At the transition-state theory on r²SCAN+rVV10 level, the reaction O-MoCl4* + H2O → O-MoCl3(OH)* + HCl (co-reactant's ligand exchange; following O-H* + MoCl5 → O-MoCl4* + HCl; the grafted Mo is bonded to one O of the surface) on low-cristobalite SiO2(101) with 4.9 single silanol groups per square nanometre (surface cell area 1.63 nm²) (remark: this method missed its lab check on barriers; a lower path may exist; the products lie above the transition state) shows a log10 of the number of barrier crossings per second per free site from the gas at 1 Torr, 200 °C of 2.7, a log10 of the number of barrier crossings per second per free site from the gas at 1 Torr, 300 °C of 2.4, a log10 of the number of barrier crossings per second per free site from the gas at 1 Torr, 400 °C of 2.2, a log10[k(100 °C)/s⁻¹], starting from the adsorbed state of 0.5, a log10[k(200 °C)/s⁻¹], starting from the adsorbed state of 3.0 and a log10[k(300 °C)/s⁻¹], starting from the adsorbed state of 4.6.
According to transition-state theory on r²SCAN+rVV10, the reaction Ge2H6(g) → GeH3* + GeH3* (dissociative adsorption; the two halves go to facing atoms of two dimer rows) at whichever two nearby dimer atoms give the lowest path (bare Si and bare Si) on bare Si(001)-2×1 surface (surface cell area 2.36 nm²) (remark: this method missed its lab check on barriers; a state with two lone dangling bonds may have a lower, spin-polarized form) has a log10 of the number of barrier crossings per second per free site from the gas at 1 Torr, 400 °C of 1.8, a log10 of the number of barrier crossings per second per free site from the gas at 1 Torr, 600 °C of 1.8, a log10 of the number of barrier crossings per second per free site from the gas at 1 Torr, 800 °C of 1.9, a log10 of the number of barrier crossings per second per free site from the gas at 1 Torr, 1000 °C of 2.0, a log10[k(400 °C)/s⁻¹], starting from the adsorbed state of 7.9 and a log10[k(600 °C)/s⁻¹], starting from the adsorbed state of 9.0.